Calculated properties

O(2×2)/Ru(0001) surface with hcp-site O at 1/4 ML coverage, C atom (bonded to H and 2 C; one of 3 alike) of intact adsorbed pyridine, 0.99 nm⁻² coverage | PBEsol ΔSCF on r2SCAN+rVV10 geometries (remark: not checked against measurements) | core-level C 1s binding-energy shift (relative to C bonded to H and 2 C in gaseous pyridine, a mean over 3 such atoms, after adding the adsorbate-free surface's work function): -0.88 eV
Au monomer on bare InP(110) | rev-vdW-DF2 (remark: the same calculation in r2SCAN+rVV10 missed its lab check on metal adatoms) | adatom adsorption energy E_ads (gas-phase atom as zero, negative if bound): -2.367 eV
a-In-Zn-O (cation ratio In:Zn = 1:5), O atom (bonded to 1 In and 3 Zn; 2.99 Å from the defect) at an O vacancy holding one H (charge -1; as H on metal; the missing O was bonded to 1 In and 3 Zn; nearest metals Zn at 1.7 Å, Zn at 1.9 Å, In at 2.1 Å, Zn at 2.6 Å and Zn at 2.9 Å) | HSE06 on r2SCAN geometries (remark: such values missed their lab check; a learned potential made the glass; it may ionize in a larger cell; metals trap two of the electrons, and in HSE06 such forms are almost never as stable as charge +1) | NQCC C_Q for ¹⁷O: 2.87 MHz
α-cristobalite SiO2(101) surface with 4.9 single silanol groups per nm², band of the antisymmetric C-H stretch of CH3 bonded to C (2 modes per cell) at the reacting site after the step O-SiMe3* + ZnEt2 → O-ZnEt* + SiMe3Et (earlier: SiMe3(NMe2) binds at O-H and loses NMe2 as HNMe2), cell area 1.6 nm² | r2SCAN+rVV10 (remark: the product may have lower forms) | mean internuclear distance r of the bonds taking part in the stretch: 1.094 Å | k∥ (Cartesian, interatomic, along the bond): 29.5 eV/Å²
gas-phase ion-pair formation e⁻ + Mo(NtBu)(OH) → Mo(OH)⁻ + NtBu⁺ (rearranged) + e⁻ | CCSD(T)//ωB97X-D3(BJ) (remark: not checked against measurements; some of this molecule's thresholds have a large triples correction) | thermodynamic energy threshold E_thr at 0 K: 10.54 eV
4H-SiC (P63mc), Al on Si's site next to Si on C's site, on the quasi-cubic site of C and the quasi-cubic site of Si, net spin 1 μB at charge 0 and 0 μB at charge -1 | HISS (remark: the pair isn't bound at some charges) | configuration coordinate displacement ΔQ for the 0/-1 transition: 1.03 amu^½ Å | maximum displacement of any atom between the q = 0 and q = -1 geometries: 0.14 Å
amorphous oxide with a metal composition of In:Ga:Zn = 1:2:1, O atom (bonded to 3 In; 2.99 Å from the defect) at interstitial H (charge +1; as a hydroxyl; nearest metals Ga at 2.4 Å, Ga at 2.5 Å, Zn at 2.9 Å, In at 3.1 Å and Ga at 3.2 Å) | r2SCAN (remark: such values missed their lab check; a learned potential made the glass; the sign means little, as η is near 1) | NQCC C_Q for ¹⁷O: 4.30 MHz | ηQ: 0.99
AlI3 adsorbed on the mixed aluminum/nickel-terminated (110) face of NiAl already covered with 8.5 CO species per square nanometer, surface cell area 0.94 nm² | RPBE//rev-vdW-DF2 (remark: the same calculation in rev-vdW-DF2 missed its lab check on clean surfaces) | adsorbate binding energy (negative = attractive): 0.41 eV
monoclinic Ga2O3, C_O–S_O, charge +1, spin 1/2, on the O site with 3 Ga at a mean 1.91 Å and the O site with 3 Ga at a mean 1.91 Å, about C1 symmetry, nucleus: Ga with 5 O at 1.92 to 2.03 Å, 4.29 Å from the atom with the most spin | HSE06 (remark: this charge is never the stable one) | ⁶⁹Ga nuclear quadrupole coupling eQV_zz/h: 25.6 MHz | quadrupolar asymmetry parameter ηQ: 0.33 | net unpaired spin inside the atomic Voronoi polyhedron: 0.014 electrons | s-projected spin magnetization within the atom's PAW sphere: 0.001 electrons | p-projected spin magnetization within the atom's PAW sphere: 0.003 electrons | d contribution to the site's PAW-sphere spin magnetisation: 0.002 electrons
bare wurtzite ZnO(10-10), reaction AlCl3 → AlCl2* + Cl* (dissociative adsorption), 1.34 nm² cell | rev-vdW-DF2//r2SCAN+rVV10 (remark: not checked against measurements) | reactant adsorption energy (negative if bound): -3.37 eV | relative energy of the product (non-interacting reactants taken as zero): -3.32 eV | ΔE_rxn relative to the separated reactants, best site found: -3.52 eV
amorphous phase of Sc2O3, one H2 molecule, at one cell's bottleneck, in a ring of 3 Sc and 3 O atoms, centred 1.8 Å from the nearest atom of the undisturbed glass, closest contact H to Sc 1.94 Å | r2SCAN on r2SCAN+rVV10 geometries (remark: not checked against measurements; a learned potential made the glass; for the intact gas, which may also react with the glass) | Ea for permeation (highest transition state on the easiest route through the glass vs. the free gas): 2.03 eV | diffusion barrier (highest point on the lowest-barrier path through the glass, relative to the lowest-energy site): 1.80 eV
β-Si3N4 (P6_3/m), Hf_Si–V_N, ground-state structure at each charge state q | HSE06 (remark: the supercell may bias an open shell's anisotropy; not checked against measurements) | CTL (0/-1) referenced to the valence band edge, cell volume changed hydrostatically by -1.5%: 2.988 eV | CTL (0/-1) referenced to the valence band edge, cell volume changed hydrostatically by +1.5%: 2.883 eV | Fermi level above EV at which the stable charge state changes between 0 and -1, with -2% biaxial strain in the (001) plane: 3.066 eV | Fermi level above EV at which the stable charge state changes between 0 and -1, with +2% biaxial strain in the (001) plane: 2.792 eV | ε(0/-1) − E_VBM for the lowest-energy orientation under [100] uniaxial stress at -1% strain: 2.937 eV | ε(0/-1) − E_VBM for the lowest-energy orientation under [100] uniaxial stress at +1% strain: 2.854 eV
monoclinic HfO2, Ca_Hf–Nb_Hf, charge -2, spin 1/2, about C1 symmetry, nucleus: O with 3 Hf at 2.08 to 2.28 Å and 1 Nb at 2.27 Å, 2.27 Å from the atom with the most spin | HSE06 | isotropic ¹⁷O HFCC: -0.27 MHz | axial component of the ¹⁷O hyperfine tensor, (A∥ − A_iso)/2: -3.15 MHz | net unpaired spin inside the atomic Voronoi polyhedron: 0.029 electrons | p-projected spin magnetization within the atom's PAW sphere: 0.006 electrons
HfZrO4 (Pc), vacancy of Hf, net spin 1 μB at charge -1 and 0 μB at charge -2 | HISS (remark: the host also self-traps holes; such values missed their lab check) | vertical photoluminescence energy for hole capture at charge -2: 0.77 eV | vertical hole photoionization energy of the defect in charge state -1: 4.13 eV
otherwise H-passivated Si(001)-(2×1) surface, band of the antisymmetric Ge-H stretch of GeH3 bonded to Si (mixed with the antisymmetric Ge-H stretch of GeH3 bonded to Ge; 2 modes per cell) at the reacting site after the step Ge2H6(g) → GeH3* + GeH3* (at the two atoms of one dimer (bare Si and bare Ge)), cell area 2.4 nm² | r2SCAN+rVV10 (remark: the product may have lower forms) | lowest harmonic normal-mode frequency within the band: 2133 cm-1 | harmonic vibrational frequency of the band's highest mode: 2137 cm-1
first intermediate in the aqueous cleavage of the Si-H bond of SiH2(GeH3)-H (a cluster model of SiGe) by OH⁻ with N(CH3)4⁺, 3 further explicit waters, etchant at 1 mol/L, its parts already together, associative path; at this point: adduct | B3LYP-D4/C-PCM | Si–H distance to the leaving group: 1.482 Å | internuclear separation R(Si–O) of the new bond: 1.767 Å | angle θ between the newly formed bond and the bond to the leaving group (LG): 100 degrees
alpha-Al2O3 (R-3c), interstitial Ta, charge 0, spin 1/2, about C1 symmetry | HSE06 | combined contribution of all aluminum atoms to the net spin magnetisation: 0.07 electrons | combined contribution of all oxygen atoms to the net spin magnetisation: 0.26 electrons | combined contribution of all tantalum atoms to the net spin magnetisation: 0.67 electrons
a-In-Ga-O (cation ratio In:Ga = 1:2), In atom (neighbours O at 2.11, 2.19, 2.19, 2.24, 2.24, 2.38 and 2.51 Å; nearest metal Ga at 3.19 Å; 3.24 Å from the defect) at interstitial H (charge +1; as a hydroxyl; nearest metals Ga at 2.3 Å, Ga at 2.4 Å, In at 2.5 Å, Ga at 3.0 Å and In at 3.0 Å) | LAK ΔSCF on r2SCAN geometries (remark: not checked against measurements; a learned potential made the glass; without the cell's charged background, about 0.2 eV higher per unit of positive charge) | core-electron binding energy shift ΔCEBE of In 3d from the In mean in the defect-free film: 0.45 eV
short-circuited V(001)/PbZr0.5Ti0.5O3(001)/V(001) capacitor with a tetragonal P4mm film, 17 cation planes thick, ending in PbO, ordered alloy, bcc V strained to fit the film, single domain, at the interface that the polarization points away from | r2SCAN+rVV10 (remark: not checked against measurements; the electrode is strained by up to 5.3%; an interface reacted) | areal number density of film O to electrode V contacts: 31.4 per nm² | minimum distance between O in the film and V in the electrode: 2.00 Å | mean contact distance between the film's oxygen and the electrode's vanadium atoms: 2.02 Å | areal number density of film Pb to electrode V contacts: 25.2 per nm² | minimum distance between Pb in the film and V in the electrode: 2.91 Å | mean contact distance between the film's lead and the electrode's vanadium atoms: 3.24 Å
aqueous cleavage of the Si-C bond of Si(OH)2-CH2 in the ring Si(OH)2CH2(SiH2CH2)2 (a cluster model of SiC or SiCO) by HF, 1 M etchant, 3 more waters treated explicitly, associative channel | PBE0-D3(BJ)/SMD//B3LYP-D4 (remark: this method missed its lab check; the change with temperature is unreliable; a lower path may exist) | log10(k_Eyring/s⁻¹) per bond at 80 °C with 1 mol/L etchant: -13.3
outward diffusive transport of F at the mixed Si–Ti termination of Ti5Si3(0001), most weakly bound atom of a 10.4 atoms/nm² F adlayer (5 per cell), the rest remaining adsorbed, from its most stable site at a depth of 2.15–4.3 Å to its most stable subsurface site within 2.15 Å of the surface | BEEF-vdW on rescaled rev-vdW-DF2 geometries (remark: not checked against measurements) | Ea (overall, without ZPE): 0.99 eV
monoclinic ZrO2 (P21/c), F on O's site next to N on O's site, charge -1, spin 1/2, on the O site with 4 Zr at a mean 2.21 Å and the O site with 3 Zr at a mean 2.09 Å, about C1 symmetry, nucleus: Zr with 7 O at 2.08 to 2.26 Å, 3.24 Å from the atom with the most spin | PBEsol on HSE06 geometries (remark: not checked against measurements) | ⁹¹Zr nuclear quadrupole coupling constant (NQCC): -15.1 MHz
bare (111)-oriented Cu, band of the C-H stretch of CH bonded to two C (one mode per cell) at the reacting site after the step RuCp2 → Ru(C5H5)* + C5H5*, cell area 0.9 nm² | PBEsol (remark: not checked against measurements; the product may have lower forms) | integrated IR absorption intensity per cell, polarised along the surface normal: 0.1 km/mol
a 3-atom Ti cluster on Pt(111), lowest form found, unreacted with the surface | r2SCAN+rVV10 (remark: this method missed its lab check; includes a reaction with the surface; rests on an intact structure that is metastable against reacting with the surface; the program warned about an electronic state) | ΔE for detaching one adatom to infinite separation on the surface: -2.77 eV
BN (F-43m), Si on B's site next to a vacancy of N, charge -1, spin 1/2, about C1 symmetry, nucleus: B with 3 N at 1.54 to 1.56 Å and 1 Si at 2.14 Å, with the most spin | r2SCAN on HSE06 geometries | e²qQ/h for ¹¹B: 0.44 MHz | net unpaired spin inside the atomic Voronoi polyhedron: 0.380 electrons
amorphous InGaZnO4 of low density (5.53 g/cm³), O atom (bonded to 1 In, 1 Ga and 1 Zn; to 2 In, 1 Ga and 1 Zn without the defect; 3.38 Å from the defect) at an O vacancy with one H 3.2 Å away (charge -1; as H on metal; the missing O was bonded to 3 In and 1 Ga; the metals nearest to the vacant site are Zn at 1.4 Å, In at 1.8 Å, In at 2.3 Å, Ga at 3.0 Å and Ga at 3.5 Å) | r2SCAN (remark: such values missed their lab check; a learned potential made the glass; metals trap two of the electrons, and in HSE06 such forms are almost never as stable as charge +1; includes a lasting rearrangement of the glass; the sign means little, as η is near 1) | NQCC C_Q for ¹⁷O: 3.44 MHz | ηQ: 0.92
interstitial H in amorphous In-Ga-Zn oxide (In:Ga:Zn = 2:1:2), 161-atom sample no. 7 | HSE06 + transition-state theory with r2SCAN prefactors (remark: a learned potential made the glass; the activation energy is too high, to judge by measurements) | log10 of the diffusion pre-exponential factor D0 in cm²/s, charge state +1, 100 to 400 °C: -0.9
[Cd(C3H4N2)2(H2O)4]²⁺ in aqueous solution, octahedral, singlet, ligand bound by 2 ring N, protonated at ring N ×2; ligand, in any protonation state: pyrazole | B3LYP-D4/C-PCM with no outer waters | internuclear distance between the most positively charged H and the O bonded to it: 0.971 Å | ZPE: 633.1 kJ/mol | CN of Cd: 6
the gas-phase protolysis Ti(OH)2Br2 + H2O → Ti(OH)3Br + HBr | PBE0-D3(BJ)//ωB97X-D3(BJ) (remark: the same calculation in ωB97M-V missed its lab check on activation energies; the saddle lies below the separated products) | ΔH‡(298 K) relative to separated reactants on the singlet surface: 15.7 kJ/mol
bilayer of GaSe-type GaInS2 (S-In-Ga-S from the bottom) on GaSe-type GaInS2 (S-Ga-In-S from the bottom) in AbbA CbbC stacking, stacking order: bottom → top, anions: uppercase | rev-vdW-DF2 with spin-orbit coupling (remark: not checked against measurements) | valence band edge Ev relative to the upper vacuum level (at fractional position 0.21 along the line from Γ to K): -6.070 eV | proportion of the valence-band-edge state localised in layer 1 from the bottom: 50 % | proportion of the valence-band-edge state localised in layer 2 from the bottom: 50 % | conduction band minimum at Γ relative to the top vacuum level: -4.676 eV | proportion of the conduction-band-edge state localised in layer 1 from the bottom: 50 % | proportion of the conduction-band-edge state localised in layer 2 from the bottom: 50 %
Al8SbAs7 (F-43m), point defect Ti_Al, site 16e of an ordered alloy, 4 As neighbours, ⟨d⟩ = 2.48 Å | HSE06 (remark: this method missed its lab check) | highest stable charge state: 1 e | lower end of the stable charge-state range: -1 e
ZrCp(NMe2)3 adsorbed on hydroxylated rutile SnO2(110), with 4.7 terminal OH and 4.7 bridging OH per nm², non-dissociative adsorption, θ = 0.78 nm⁻² | r2SCAN+rVV10 (remark: the gap nearly closes, so it's sensitive to the cell and method; at best metastable, as a reacted form is lower in r2SCAN+rVV10) | Bader charge on the adsorbate (net, positive for electron loss): 0.10 e | change in vacuum level on adsorption: -0.54 eV